When Cs₂KInCl₄ (cesium potassium indium chloride) in Cm, monoclinic is calculated with hybrid DFT (HSE06), the energy of formation is -1.75 eV per atom.

We ran DFT (r2SCAN) on the Ni-Au-Cu-In compound NiAuCu₃In in P3m1, trigonal and found that its energy of formation is 0.03 eV per atom.

We ran hybrid DFT (HSE06) on ordered ScTe₀.₅S₀.₅ in R3̄m, rhombohedral and found that its energy of formation is -1.67 eV per atom.

We ran DFT (PBEsol) on the Co-In-Ag-Al compound Co₂InAg₃Al₄ in Amm2, orthorhombic and found that its energy of formation is -0.26 eV per atom.